Within PET-OMat-S (machine-learned potential), the (100) GeSc2Te4 surface [#119] (slab thickness = 5.9 Å) is found to have a γ_surf of 0.13 J/m2.
Within PBEsol, the (001) surface of Mg [Fm-3m] (6.8 Å film) (remark: doubtful: it includes the strain energy of another functional's geometry) is found to have a γ_surf of 0.77 J/m2. In the lab, Mg (P63/mmc) shows a mean surface energy of 0.79 J/m².
Within PBE, the (10-10) hcp La surface [#194] (slab thickness = 9.5 Å) (remark: doubtful: it includes the strain energy of another functional's geometry) is found to have a γ_surf of 0.74 J/m2.
The (010) surface of CdZn3O4 [Cm] (6.6 Å film) was studied in PBE (remark: doubtful: it includes the strain energy of another functional's geometry), where its γ_surf equals 0.95 J/m2.
The (001) surface of Ru2Ir [C2/m] (6.2 Å film) was studied in vdW-DF-cx (remark: doubtful: it includes the strain energy of another functional's geometry), where its γ_surf equals 3.85 J/m2.
the (001) GeSiO4 surface [#14] (slab thickness = 9.4 Å) was studied in PBE+D3(BJ) (remark: doubtful: it includes the strain energy of another functional's geometry), where its γ_surf equals 2.12 J/m2.
the (0001) Co2Fe3 surface [#166] (slab thickness = 8.2 Å) was studied in EAM (force field), where its γ_surf equals 2.18 J/m2.
Within PBE, the (001) Al2Co surface [#139] (slab thickness = 16.6 Å) is found to have a γ_surf of 1.66 J/m2.